Calculated properties

HfTi2MoN4 (P-3m1), (11-20) surface, 7.3 Å film; r²SCAN+SOC; density of states within about 0.2 eV of the Fermi level 0.458 states/eV per atom
(010)-oriented Ru$_{5}$V$_{7}$ surface (Cmmm), 6.3-Å-thick slab; HISS; density of states within about 0.2 eV of the Fermi level 0.646 states/eV per atom
Sn$_{2}$RhLa (Cmcm); DFT (r2SCAN); density of states within about 0.2 eV of the Fermi level 0.447 states/eV per atom
(100)-oriented Zn$_{3}$Ru surface (I4/mmm), 7.4-Å-thick slab; DFT (PBEsol); density of states within about 0.2 eV of the Fermi level 0.629 states/eV per atom